hydroxylated α-cristobalite SiO$_{2}$(101) (single silanols, 4.9 OH/nm²), band of the torsion of SeH bonded to Hf (one mode per cell) at the reacting site after the step O-HfCl3* + H2Se → O-HfCl2(SeH)* + HCl (earlier: HfCl4 binds at O-H and loses Cl as HCl), A$_{cell}$ = 1.6 nm² by r2SCAN+rVV10 (remark: not checked against measurements; the product may have lower forms; less sure, as it couples to atoms that were held) -> out-of-plane IR intensity per cell 0.0 km/mol
otherwise H-passivated Si(001)-(2×1) surface, band of the Ge-Si stretch of SiH3 bonded to Ge (one mode per cell) at the reacting site after the step Si2H6(g) → SiH3* + SiH3* (at neighbouring atoms of two dimers in one row (bare Si and bare Ge)), A$_{cell}$ = 2.4 nm² by r2SCAN+rVV10 (remark: not checked against measurements; the product may have lower forms; less sure, as it couples to atoms that were held) -> out-of-plane IR intensity per cell 0.0 km/mol